Within r2SCAN+rVV10, a neutral Ni-on-Au antisite in NiAu2Zn (space group P4/mmm) (32-atom cell, from the pure elements) is found to have an energy of formation of 0.33 eV.
The point defect V_Al⁰ (site 3 of 4) in Al₂As₂InP (space group #156) (48-atom supercell, referenced to the pure elements) was studied in PET-OMat-S (machine-learned potential), where its energy of formation equals 4.16 eV.
Within HSE06, the point defect Csᵢ⁰ in AuBiCs₂ (space group #63) (32-atom supercell, referenced to the pure elements) (remark: doubtful: it includes the strain energy of another functional's geometry) is found to have an energy of formation of 1.59 eV.
Within LDA, the point defect Sn_Au⁰ (next to 1 Au, 1 In and 6 Sn) in Au₃In₃PdSn₃ (space group #156) (30-atom supercell, referenced to the pure elements) (remark: doubtful: it includes the strain energy of another functional's geometry) is found to have an energy of formation of 0.60 eV.
A neutral Nb interstitial in ScAlNb2O8 (space group Cm) (36-atom cell, from the pure elements) was studied in PBEsol, where its energy of formation equals 2.47 eV.
Within MS-PBEl, the point defect V_S⁰ (next to 4 Rh) in NiRh₅S₈ (space group #119) (28-atom supercell, referenced to the pure elements) (remark: doubtful: it includes the strain energy of another functional's geometry) is found to have an energy of formation of 2.34 eV.
Within HSE06, the point defect Ga_P⁰ (site 2 of 2) in Al₅GaP₃Sb₃ (space group #25) (24-atom supercell, referenced to the pure elements) (remark: doubtful: it includes the strain energy of another functional's geometry) is found to have an energy of formation of 3.35 eV.
Within HSE06, the point defect V_Te⁰ (site 3 of 4) in Cd₄Hg₃Se₃Te₄ (space group #8) (42-atom supercell, referenced to the pure elements) (remark: doubtful: it includes the strain energy of another functional's geometry) is found to have an energy of formation of 1.56 eV.